First-principles data

## Ru(Me-amd)2(CO)2 adsorbed on Ru(0001) precovered with 5.0 CH3 per nm², 1.59 nm² cell, Me-amd: N,N'-dimethylacetamidinate
RPBE//rev-vdW-DF2 results
remark: the same calculation in rev-vdW-DF2 missed its lab check on clean surfaces; it binds differently on the clean surface
change in adsorbate binding energy from the clean surface (positive = weakened, negative = strengthened): 2.49 eV